Computed values

RbLaMo2O8 (space group P4/nnc) was studied in HSE06, where its computed widest gap near the Fermi level equals 5.547 eV and its computed gap between filled and empty levels equals 5.547 eV.